DFT results

At the r2SCANh, of the electrons alone, at long wavelengths level, Ca7PbPd8Te8O48 [P-3, trigonal] shows a refraction index of 2.126 and a refractive index anisotropy (Δn) of 0.430.
At the r2SCAN+rVV10 level, SrAg [Pnma, orthorhombic] shows a particle elongation (Gibbs–Wulff construction) of 1.04, an equilibrium morphology flatness of 1.083, a surface area fraction of the dominant form on the equilibrium crystal shape of 29 %, a surface energy weighted by Wulff facet area fractions of 0.67 J/m2, an energy of formation for a particle 5 nanometres in size of -0.098 eV atom⁻¹ and a Wulff shape sphericity Ψ of 0.93.